formula & method & C-C distance in the transition state (breaking bond) [Å] & magnitude of the transition state's imaginary frequency (rigid slab) [cm-1] & net Bader charge on the adsorbate in the transition state [e] & zero-point correction to the forward barrier [eV] \\
\hline
the reaction cyclo[C(CH2CH3)(O)CHCCCH]* → CH3CH2C(O)CHCCCH* on Ir(100) & rev-vdW-DF2 & 2.27 & 394 & -0.73 & -0.09 \\